{"compound": "hexagonal Pb₃Lu₅(10-10) slab", "space_group": "P6₃/mcm, no. 193", "method": "r²SCAN", "electron work function [eV]": 4.3}
{"compound": "CePdIn4", "space_group": "Cmcm", "system": "(150) surface", "method": "r²SCAN", "electron work function [eV]": 3.9}